Simulation summary

the gas-phase reaction V(NtBu)(OH)3 → V(NtBu)(OH)2 + OH was studied in PBE0-D3(BJ), where its initial-state V-O bond length for the ligand that is lost equals 1.779 Å, its total Wiberg-Mayer bond order to the dissociating ligand equals 0.92, its reciprocal of the compliance constant of the bond that breaks equals 377 N/m, its atoms-in-molecules (AIM) charge on the leaving ligand in the reactant equals -0.54 e and its electronic bond dissociation energy without fragment relaxation equals 429 kJ/mol.